First-principles data

## VAu2Ag6 (space group C2/m)
r²SCAN results
remark: not the ground state
magnetization M: 0.34 μB/atom

## FeNb2Ga2 (space group P4/mbm)
rSCAN results
magnetization M: 0.47 μB/atom

## Mn3Co4Si (space group P4/mmm)
GGA-PBEsol results
magnetization M: 1.62 μB/atom

## Co5Ni (space group Cmmm)
r2SCAN+rVV10 results
magnetization M: 1.66 μB/atom

## Cr3Co (space group Pm-3n), on the lattice of Cr3Pd
MS-PBEl results
magnetization M: 0.65 μB/atom

## FeRhPdMn (space group I-4m2), at 9 GPa
LDA (VWN) results
magnetization M: 0.01 μB/atom

## CrPt4Pd3 (space group I4/mmm)
GGA-PBEsol results
magnetization M: 0.31 μB/atom

## MnFe3Ga4 (space group P4/mmm), on the lattice of MnFe3Al4
LDA results
magnetization M: 0.42 μB/atom

## Mn12Sn5 (space group R32), on the lattice of Mn12Ge5
r²SCAN results
magnetization M: 1.49 μB/atom

## Mn2FeGe (space group P4/mmm)
PBEsol+SOC results
magnetization M: 1.45 μB/atom

## LaFe2Ge (space group P63/mmc)
WC results
magnetization M: 0.76 μB/atom

## FeAgO4 (space group I-4), +1.6% biaxial strain in the (100) plane, other dimensions held
r2SCAN+rVV10 results
magnetization M: 0.18 μB/atom

## IrCo4 (space group I4/m)
r²SCAN results
magnetization M: 1.65 μB/atom

## RbMnBi (space group P4/nmm)
LDA results
remark: not the ground state
magnetization M: 1.42 μB/atom

## double perovskite Sr2CrSbO6 (space group C2/m), spins up-up-down
GGA-PBEsol results
magnetization M: 0.10 μB/atom

## ordered MoReS1.5Te2.5 (space group P3m1), at 1.5 GPa
r2SCAN+rVV10 results
magnetization M: 0.11 μB/atom

## Sc2V2AsP3O16 (space group Cm), spins alternating (001) planes
HSE results
magnetization M: 0.00 μB/atom

## CoCrCl6 (space group R-3)
AM05 results
remark: doubtful: the run may have ended in a false, metastable or unconverged electronic or spin state
magnetization M: 0.23 μB/atom

## Rh4NiCu5 (space group P3m1), -0.5% biaxial strain in the (0001) plane
HISS results
magnetization M: 0.48 μB/atom

## Na2MnS2 (space group Ibam), on the lattice of Na2CoS2
r²SCAN results
magnetization M: 1.00 μB/atom

## NbCoSi (space group F-43m), on the lattice of MoCoSi
WC results
magnetization M: 0.00 μB/atom

## MgV5O12 (space group C2)
HSE results
magnetization M: 0.17 μB/atom

## Ni6ZnCd (space group P-6m2)
r²SCAN results
magnetization M: 0.37 μB/atom

## oxygen (space group P42/mnm), at 1.5 GPa
LDA+SOC results
magnetization M: 1.00 μB/atom